Calculated properties

At the r2SCAN+rVV10 level, amorphous Sn55In31Ga14 oxide (remark: a learned potential made the glass) shows a material density of 6.490 g/cm^3, an E of 116 GPa, an average cation coordination number of 5.59, an average bond length d_avg of 2.073 Å and a formation energy per atom (E_form) of -1.79 eV atom⁻¹.

According to r2SCAN+rVV10, amorphous Hf59Al28Ge13 oxide (remark: a learned potential made the glass) has a material density of 7.214 g/cm^3, an E of 134 GPa, an average cation coordination number of 5.58, an average bond length d_avg of 2.003 Å and a formation energy per atom (E_form) of -3.31 eV atom⁻¹.

According to DFT (r2SCAN), glassy Hf0.58Si0.3Sr0.12O0.882N0.665 (remark: a learned potential made the glass) has an ε_s of 18.3.

According to DFT (r2SCAN), glassy 71ZnO·29SiO2 (remark: a learned potential made the glass) has an ε_s of 9.42.

According to r2SCAN with HSE06's shift, glassy Si22Te28Se23S27 (remark: a learned potential made the glass) has a refractive index at 1550 nm of 2.550.

According to DFT (r2SCAN), non-crystalline Fe59Zr19Ni14Ga8 (remark: a learned potential made the glass) has a material density of 7.620 g/cm^3, a mean coordination number ⟨r⟩ of 12.5, an average bond length d_avg of 2.702 Å and a formation energy per atom (E_form) of -0.0411 eV atom⁻¹.

At the DFT (r2SCAN) level, glassy 58.9HfO2·30SiO2·11.1Al2O3 (remark: a learned potential made the glass) shows an ε_s of 12.1.

At the r2SCAN with HSE06's shift level, glassy Si0.93Zr0.07O1.479N0.347 (remark: a learned potential made the glass) shows a calculated E_g (Tauc) of 5.27 eV and a refractive index at 633 nm of 1.606.

According to DFT (r2SCAN), glassy Si0.7Ca0.24B0.06O1.346N0.256 (remark: a learned potential made the glass) has an ε_s of 6.59.

At the r2SCAN+rVV10 level, glassy Si0.8Al0.2O0.361N1.026 (remark: a learned potential made the glass) shows a material density of 2.965 g/cm^3, an E of 208 GPa, an average cation coordination number of 4.06, an average bond length d_avg of 1.749 Å and a formation energy per atom (E_form) of -1.56 eV atom⁻¹.

According to r2SCAN with HSE06's shift, glassy Ge15Te44Se41 (remark: a learned potential made the glass) has a refractive index at 1550 nm of 3.576.

At the DFT (r2SCAN) level, glassy (ZrO2)0.947(Ta2O5)0.053 (remark: a learned potential made the glass) shows an ε_s of 22.7.

According to r2SCAN+rVV10, glassy (Y2O3)0.9(Al2O3)0.1 (remark: a learned potential made the glass) has a material density of 4.942 g/cm^3, an E of 115 GPa, an average cation coordination number of 5.89, an average bond length d_avg of 2.248 Å and a formation energy per atom (E_form) of -3.76 eV atom⁻¹.

At the r2SCAN with HSE06's shift level, glassy As39Te9Se52 (remark: a learned potential made the glass; this method failed a lab check: Tauc gap, between like materials) shows a calculated E_g (Tauc) of 1.35 eV.

According to DFT (r2SCAN), glassy 56.2Al2O3·20.3SiO2·12.5TiO2·10.9HfO2 (remark: a learned potential made the glass) has an ε_s of 9.46.

According to r2SCAN with HSE06's shift, glassy Ge45Sb20S35 (remark: a learned potential made the glass; this method failed a lab check: Tauc gap, between like materials) has a calculated E_g (Tauc) of 0.651 eV.